First-principles data

When ZrNb<sub>3</sub>C<sub>2</sub>N<sub>2</sub> (space group P4/mmm) is calculated with SG4, the electronic density of states near the Fermi level (within about 0.2 eV) is 0.407 states/eV per atom.